Calculated properties

At the LDA level, a 2D sheet of 1T-HfS₂ [P3̄m1] (4 layers thick) shows an electron affinity of 5.51 eV.
According to r²SCAN, the (001) surface of In2 O6 W1 [P4₂/mnm] (4.8 Å thick) has an electron affinity of 3.82 eV.
When SiO2 (amorphous) is measured, the electron affinity is 0.9 eV (300 K, approximate). At the RPBE+D3 level, the (110) surface of beta-cristobalite SiO2 [I-42d] (7.1 Å film) shows an electron affinity of 3.54 eV.
According to HSE06@PBE, the (010) surface of HfZrO4 [Pmmn] (3.6 Å film) has an electron affinity of 1.78 eV.